Simulation summary

| Crystal | System | Functional | Shortest tantalum-tungsten distance [Å] | q_Bader(Ta solute) [e] | GB expansion along the plane normal, referenced to the clean GB [Å] |
|---|---|---|---|---|---|
| Ta at the Σ9 (114)[1-10] symmetric tilt grain boundary in bcc W | substitutional (W replaced), solute loading 4.69 atoms per nm² | DFT-r2SCAN | 2.70 | 1.05 | 0.03 |